Computed values

Task: estimate the transition-state theory on optB88-vdW//r2SCAN+rVV10 result for the reaction [C6H6N]* + HfCl4 → Cl* + [C6H6N]HfCl3 at a full inhibitor layer of aniline (bound by aniline + OH* → C6H6N* + H2O; 4.6 per nm²) on monoclinic HfO2(-111) hydroxylated to 2.3 OH/nm² at terminal sites and 2.3 OH/nm² at bridging sites (supercell area 1.31 nm², p_gas = 10 Pa) (remark: not checked against measurements; a higher saddle may lie on the way; an unconfirmed saddle; with estimated vibrations).
Answer: log10 of net reaction events per site per second at 150 °C, disregarding competing reactions -32.5, log10 of net reaction events per site per second at 250 °C, disregarding competing reactions -26.6 and log10 of net reaction events per site per second at 350 °C, disregarding competing reactions -22.5